Calculated properties

## CuPdPt2O6 [#65]
r²SCAN results
formation energy per atom: -0.66 eV per atom